First-principles data

HSE12s run on NiInSn (I4/mmm, no. 139) finished: average DOS within approximately ±0.2 eV of the Fermi level = 0.271 states/eV per atom
HSE run on Ga2AlPSb2 (P3m1, no. 156), biaxial ε_∥ = -2%, (10-10) plane finished: strain energy = 8.882 meV per atom, mean in-plane stress σ_∥ (positive = tensile) = -2.782 GPa
r²SCAN+D3(BJ) run on Ti3Si4C7 (R3m) finished: mean atomic volume = 11.4 A^3/atom
r²SCAN run on CsK2Bi (Fm-3m) finished: Poisson's ratio from the Hill-averaged bulk and shear moduli = 0.220, aggregate compressional wave velocity V_P = 2.458 km s⁻¹, polycrystalline shear wave velocity = 1.472 km s⁻¹, Θ_D (elastic) = 139.0 K